Simulation summary

PBE+D3(BJ) predicts that GaAl4As4P in I-4 (remark: doubtful: it includes the strain energy of another functional's geometry) has an energy of mixing from GaAl4As5 and GaAl4P5 in the I-4 structure of -0.092 meV/atom.